DFT results

Within PBE, the (112̄0) facet of Cu₂CdSn (P6̄m2) (8.4 Å thick) is found to have a mean distance to the nearest neighbour of 2.585 Å, a distance between the film's outermost nuclei of 6.320 Å and a shortest distance between two atoms of 2.487 Å.
The (110) facet of CuAu-type LiBi (7.1 Å thick) was studied in LDA (remark: doubtful), where its work function equals 4.4 eV.
A sheet of Janus SnSSe (P3m1) (2 layers) was studied in LDA, where its cleavage energy equals 0.2 J/m2.
AlGa₂B₃P₆ (Cm) was studied in r²SCAN (remark: doubtful: it includes the strain energy of another functional's geometry), where its energy of mixing from GaBP2 and AlBP2 in the R3m structure equals -0.105 meV/atom.
Within r²SCAN, the (010) facet of NiAuSn₈ (C222) (17.5 Å thick) is found to have a work function of 4.2 eV.
A neutral Si vacancy (next to 1 Mo, 5 Si and 4 W) in W3MoGeSi7 (Amm2) (24-atom cell) was studied in PBE, where its mean outward shift of the defect site's first shell of neighbours equals -0.028 Å and its largest shift of a host atom equals 0.140 Å.
Within PBE, the (112̄0) facet of Ga₅PAs₂Sb₂ (R3m) (8.2 Å thick) (remark: doubtful: it includes the strain energy of another functional's geometry) is found to have a surface energy of 0.4 J/m2.
Within HSEsol, As(Se) in Mg₂Zn₂S₃Se (P3m1) (1 of 4 replaced) is found to have a calculated widest gap near the Fermi level of 2.158 eV and a calculated gap between filled and empty levels of 0.000 eV.